Calculated properties

PET-OMat-S (machine-learned potential) predicts that Zr2VIn3 in R-3m has a ΔE_f of -0.05 eV atom⁻¹.
r2SCAN predicts that MgLuPt2Al2 in P-3m1 has a ΔE_f of -1.03 eV atom⁻¹.